Calculated properties

HfSeS/Mo0.5W0.5Te2 vdW heterojunction by r²SCAN+rVV10 with HSE06 band edges -> electron barrier from the lower sheet into the upper -1.02 eV
YPO4(100) [I41/amd]/PtS(100) [P42/mmc] heterojunction, lattice match 2 by r²SCAN+rVV10 with HSE06 band edges -> valence offset (film less substrate) -3.68 eV, conduction offset (film less substrate) 2.62 eV
ZrRu(100) [Pm-3m] on top of BaS(100) [Fm-3m] by r²SCAN+rVV10 -> shortest distance across 2.57 Å, interface dipole 1.82 eV
Ag/Nb by r2SCAN -> interface energy 0.723 J/m², work of separation 2.40 J/m²